formula  system  functional  remark  result
InGaZnO4 in a low-density amorphous state at 5.24 g/cm³  O atom (bonded to 1 In and 2 Ga; to 1 In, 1 Ga and 1 Zn without the defect; 2.55 Å from the defect) at an O vacancy holding one H (charge -1; as H on metal; the missing O was bonded to 1 In, 1 Ga and 1 Zn; nearest metals Zn at 1.5 Å, Ga at 1.9 Å, In at 2.2 Å, Zn at 2.7 Å and In at 3.1 Å)  LAK on r2SCAN geometries  such values missed their lab check; a learned potential made the glass; metals trap two of the electrons, and in HSE06 such forms are almost never as stable as charge +1  quadrupole coupling C_Q of ¹⁷O 4.86 MHz
amorphous Ga-Zn oxide (Ga:Zn = 2:1)  O atom (bonded to 1 Ga and 3 Zn; 3.75 Å from the defect) at interstitial H (charge -1; as H on metal; nearest metals Zn at 1.7 Å, Zn at 1.8 Å, Zn at 1.9 Å, Ga at 3.1 Å and Ga at 3.5 Å)  r²SCAN  such values missed their lab check; a learned potential made the glass; usually not the lowest form at this charge; includes a lasting rearrangement of the glass  quadrupole coupling C_Q of ¹⁷O 3.30 MHz; field-gradient asymmetry η 0.31
amorphous In-Ga-Zn-O (In:Ga:Zn = 2:1:1)  O atom (bonded to 3 In and 1 Ga; 3.81 Å from the defect) at an O vacancy (charge +2; the missing O was bonded to 3 In and 1 Zn; nearest metals In at 2.2 Å, In at 2.2 Å, In at 2.4 Å, Zn at 2.9 Å and In at 3.6 Å)  LAK on r2SCAN geometries  such values missed their lab check; a learned potential made the glass; includes a lasting rearrangement of the glass  quadrupole coupling C_Q of ¹⁷O 2.39 MHz
amorphous In-Ga-Zn-O (In:Ga:Zn = 5:1:6)  O atom (bonded to 1 In, 1 Ga and 1 Zn; to 2 In, 1 Ga and 1 Zn without the defect; 2.62 Å from the defect) at an O vacancy holding two H (charge 0; as two H on metals; the missing O was bonded to 2 In and 1 Ga; nearest metals Ga at 1.8 Å, In at 2.1 Å, Zn at 3.0 Å, In at 3.2 Å and Zn at 3.4 Å)  r²SCAN  such values missed their lab check; a learned potential made the glass; includes a lasting rearrangement of the glass  quadrupole coupling C_Q of ¹⁷O 6.08 MHz; field-gradient asymmetry η 0.39
amorphous In-Ga-Zn oxide (In:Ga:Zn = 1:1:2)  O atom (bonded to 1 In, 1 Ga and 1 Zn; 3.66 Å from the defect) at interstitial H (charge +1; as a hydroxyl; nearest metals Ga at 2.4 Å, Zn at 2.5 Å, Ga at 3.2 Å, In at 3.3 Å and In at 3.6 Å)  r²SCAN  such values missed their lab check; a learned potential made the glass  quadrupole coupling C_Q of ¹⁷O 4.19 MHz; field-gradient asymmetry η 0.40
amorphous In-Ga-Zn-O (In:Ga:Zn = 3:1:1)  O atom (bonded to 1 In, 1 Ga and 2 Zn at 1.92 to 2.17 Å), quenched, defect-free, sample ID 2  HSE06 on r2SCAN geometries  such values missed their lab check; a learned potential made the glass  quadrupole coupling C_Q of ¹⁷O -2.41 MHz
amorphous In-Ga-Zn-O (In:Ga:Zn = 1:3:6)  O atom (bonded to 2 In and 2 Zn; 2.83 Å from the defect) at an O vacancy (charge +2; the missing O was bonded to 4 Zn; nearest metals Zn at 2.2 Å, Zn at 2.3 Å, Zn at 2.5 Å, Zn at 2.6 Å and Zn at 2.7 Å)  HSE06 on r2SCAN geometries  such values missed their lab check; a learned potential made the glass  quadrupole coupling C_Q of ¹⁷O 2.70 MHz
amorphous In-Ga-Zn-O (In:Ga:Zn = 2:2:1)  O atom (bonded to 1 In and 2 Ga; 3.29 Å from the defect) at interstitial H (charge +1; as a hydroxyl; nearest metals In at 2.6 Å, Ga at 2.6 Å, In at 2.7 Å, Ga at 2.7 Å and Ga at 3.0 Å)  r²SCAN  such values missed their lab check; a learned potential made the glass  quadrupole coupling C_Q of ¹⁷O 5.56 MHz; field-gradient asymmetry η 0.31
amorphous In-Ga-Zn-O (In:Ga:Zn = 2:1:2)  O atom (of a hydroxyl; neighbours Zn at 1.96 Å (which has 4 O), Zn at 2.28 Å (5 O), In at 2.53 Å (6 O); H at 0.968 Å; 0.97 Å from the defect) at interstitial H (charge -1; as a hydroxyl; nearest metals Zn at 2.5 Å, In at 2.6 Å, Ga at 2.6 Å, Zn at 2.6 Å and Zn at 2.7 Å)  r²SCAN  such values missed their lab check; a learned potential made the glass; it may ionize in a larger cell; metals trap two of the electrons, and in HSE06 such forms are almost never as stable as charge +1  quadrupole coupling C_Q of ¹⁷O -6.74 MHz; field-gradient asymmetry η 0.68
amorphous Ga2O3 (a-Ga2O3)  O atom (bonded to 3 Ga at 1.87 to 1.93 Å) (the higher in coupling of 2 such), quenched, defect-free, sample ID 1  LAK on r2SCAN geometries  such values missed their lab check; a learned potential made the glass  quadrupole coupling C_Q of ¹⁷O 6.32 MHz
In-Ga-O in the amorphous phase (In:Ga at. ratio 3:1)  O atom (bonded to 3 In; 2.85 Å from the defect) at interstitial H (charge +1; as a hydroxyl; nearest metals Ga at 2.4 Å, In at 2.5 Å, Ga at 2.5 Å, In at 2.5 Å and In at 2.6 Å)  LAK on r2SCAN geometries  such values missed their lab check; a learned potential made the glass; the structure isn't a minimum in HSE06  quadrupole coupling C_Q of ¹⁷O 5.74 MHz
amorphous In-Ga-Zn-O (In:Ga:Zn = 1:3:2)  O atom (bonded to 1 In, 2 Ga and 1 Zn at 1.88 to 2.19 Å), quenched, defect-free, sample ID 3  HSE06 on r2SCAN geometries  such values missed their lab check; a learned potential made the glass  quadrupole coupling C_Q of ¹⁷O -2.34 MHz
amorphous In-Ga-Zn-O (In:Ga:Zn = 1:1:4)  O atom (bonded to 1 In and 3 Zn; 3.00 Å from the defect) at interstitial H (charge -1; as a hydroxyl; nearest metals Zn at 2.4 Å, Zn at 2.5 Å, Ga at 2.5 Å, Ga at 2.8 Å and In at 3.2 Å)  LAK on r2SCAN geometries  such values missed their lab check; a learned potential made the glass; it may ionize in a larger cell; metals trap two of the electrons, and in HSE06 such forms are almost never as stable as charge +1; includes a lasting rearrangement of the glass  quadrupole coupling C_Q of ¹⁷O -2.52 MHz
In-Ga-O in the amorphous phase (In:Ga at. ratio 1:1)  O atom (bonded to 2 In and 1 Ga at 1.82 to 2.21 Å), quenched, defect-free, sample ID 4  HSE06 on r2SCAN geometries  such values missed their lab check; a learned potential made the glass  quadrupole coupling C_Q of ¹⁷O 4.15 MHz
amorphous In-Ga-Zn oxide (In:Ga:Zn = 1:2:1)  O atom (bonded to 2 In and 1 Ga; 3.58 Å from the defect) at interstitial H (charge -1; as H on metal; nearest metals Zn at 1.7 Å, Ga at 1.9 Å, Zn at 2.6 Å, Ga at 2.9 Å and In at 3.0 Å)  HSE06 on r2SCAN geometries  such values missed their lab check; a learned potential made the glass; usually not the lowest form at this charge; includes a lasting rearrangement of the glass  quadrupole coupling C_Q of ¹⁷O 5.65 MHz
amorphous In-Ga-Zn-O (In:Ga:Zn = 4:2:3)  O atom (bonded to 2 In, 1 Ga and 1 Zn; 3.52 Å from the defect) at an O vacancy (charge 0; the missing O was bonded to 2 In, 1 Ga and 1 Zn; nearest metals In at 1.7 Å, Zn at 1.9 Å, In at 2.5 Å, Ga at 2.6 Å and Zn at 3.5 Å)  r²SCAN  such values missed their lab check; a learned potential made the glass; it may ionize in a larger cell  quadrupole coupling C_Q of ¹⁷O -1.41 MHz; field-gradient asymmetry η 0.66